crystal	symmetry	system	method	remark	result
iodine-doped SnO2 (space group P42/mnm) with 2.08% of the oxygen substituted (1.1×10²¹ dopant atoms/cm³)	-	periodic charge-neutral dopants, lattice of the undoped crystal from r2SCAN, site point group m, no spin-orbit coupling	r2SCAN	not checked against measurements; another form is close in energy, and other methods may prefer it	rms electron–defect scattering matrix element of the dopant multiplied by supercell volume Ω, for q = 0.65 Å⁻¹ at 1.50 eV from the conduction band edge 100 eV Å³
zinc-blende InP	F-43m	indium-on-phosphorus antisite, total magnetization (μB): 0 for q = +4, 1 for q = +3	r2SCAN	one charge is never the lowest (negative U); the carrier changes its orbital on the way; one vibration describes it poorly; one charge would lose its carrier to a band; such barriers missed their lab check, and real ones can be far lower	hole capture barrier E_b (classical, CCD, initial charge state q = +3) 0.23 eV
WSi2	I4/mmm	P trapped at a vacancy of W	PBEsol on rescaled r2SCAN geometries	not checked against measurements	common logarithm of the vacancy content per matrix atom that puts half of the P in P–vacancy complexes at 100 °C -64.4; common logarithm of the vacancy content per matrix atom that puts half of the P in P–vacancy complexes at 400 °C -36.1; common logarithm of the vacancy content per matrix atom that puts half of the P in P–vacancy complexes at 800 °C -23.0
reaction Ru(cymene)(tmm)* → Ru(cyclo[C(CH(CH3)2)CHCHC(CH2)CHCH])(tmm)* + H* on Ru(0001) precovered with 3.8 NH per nm²	-	1.59 nm² cell, cymene: p-cymene, tmm: trimethylenemethane	RPBE//rev-vdW-DF2	-	ΔE_TS relative to the clean surface (gas-phase reference for both) 0.81 eV
GaAlAs2:Si (P-4m2, [Si] = 3.4×10²⁰ cm⁻³, 1.56% of As sites)	-	ordered alloy, periodically repeated neutral dopants, lattice constants fixed at the undoped r2SCAN values, no SOC	TASK on r2SCAN geometries	not checked against measurements	rigid-band Fermi energy measured downward from the valence band edge of the dopant-free host at matched hole density 0.126 eV; N(E_F) of the undoped host with rigid bands at the same hole concentration 4.5e+21 per eV per cm³
hydroxylated m-HfO2(-111) with 2.3 terminal and 2.3 bridging OH groups per nm²	-	band of the Hf-O stretch of OH bonded to Hf (3 modes per cell), simulation cell of 1.3 nm²	rev-vdW-DF2	such values missed their lab check in r2SCAN+rVV10	harmonic band position averaged over modes with intensities as weights 517 1/cm
amorphous-phase As2Se3	-	reaction As-Se + HCl → As-Cl + H-Se of one molecule with one As-Se bond, at one 2.43 Å bond picked for a low transition state and for a low product, with the attacked As bonded to 3 Se, and the leaving Se to 2 As at an angle of 88° to the bond, with the molecule beside it, before it reacts	r2SCAN+rVV10	a learned potential made the glass	Bader atomic charge Q of the attacked arsenic centre 0.56 e; Bader charge of the leaving selenium -0.39 e; Bader charge of the molecule-derived Cl -0.38 e; Bader charge on the transferred H atom 0.32 e
oxygen vacancy (V_O) in the vicinity of the SiO2/Si(001) interface	-	5.9 Å into the amorphous SiO2 from interface 1, total charge 0, reaction: Si-Si + a free H atom → Si• + H-Si, or a bridge of H	RPBE	one path at one site in one model; not checked against measurements	reactant-state energy relative to the neutral site and a H atom in vacuum 0.18 eV; E_FS relative to neutral site + free H atom -0.63 eV